| Crystal | Symmetry | Method | Result |
|---|---|---|---|
| Cr2NiRh6 | C2/m | r²SCAN | average Bader volume of Cr 9.7 Å³; average Bader volume of Ni 11.3 Å³; average Bader volume of Rh 14.9 Å³ |
| monoclinic (H$_3$O)Br·3H$_2$O | P2$_1$ | r2SCAN+rVV10 | theoretical E$_g$ 4.90 eV |
| monoclinic Au$_3$In$_2$Sn | P2$_1$/m | r²SCAN | V/N 22.7 Å^3/atom |
| triclinic C$_{10}$H$_{24}$Br$_6$Ga$_2$P$_2$ | P$\bar{1}$ | r2SCAN+rVV10 | m$_e$* 1.50 m_e |
| Ta2Fe5GaB2 | P4/mbm | r²SCAN | shortest Fe–B bond length 2.09 Å; shortest Ta–B bond length 2.46 Å; shortest Fe–Ga bond length 2.48 Å |
| tetragonal Ca$_5$Pt$_2$Ge | I4/mcm | r²SCAN | incompressibility 46 GPa |
| orthorhombic Y$_4$CS$_2$ | Cmmm | r²SCAN | theoretical E$_g$ 0.00 eV |
| monoclinic Li$_2$FeGaO$_4$ | P2/m | r2SCAN+U | m$_e$* 2.30 m_e |
| antiperovskite Mg$_3$PN | - | r2SCAN+SOC | valence-band Δ$_{SO}$ 0.045 eV; SOC-induced valence-band spin splitting 0.00 meV; valence-band spin-splitting coefficient α 0.00 eV Å; conduction-band spin splitting 0.00 meV; linear spin-splitting coefficient of the conduction band 0.00 eV Å |
| monoclinic C$_{12}$H$_{18}$Br$_2$ | P2$_1$/c | r2SCAN+rVV10 | hole effective mass m$_h$* at 3° from the (001) normal 2.0 m_e; hole effective mass at 3° from the a axis 4.6 m_e; m$_h$* (∥ b) 15 m_e |
| orthorhombic RbLiCoO$_3$ | Cmcm | r2SCAN+U | average Bader volume of Rb 21.1 Å³; average Bader volume of Li 3.3 Å³; average Bader volume of Co 7.8 Å³; average Bader volume of O 14.2 Å³ |
| tetragonal CrNi$_2$Ir | P4/mmm | r²SCAN | absolute value of the nuclear quadrupole coupling constant of nickel 6.24 MHz; highest-frequency Ni NQR line 3.18 MHz |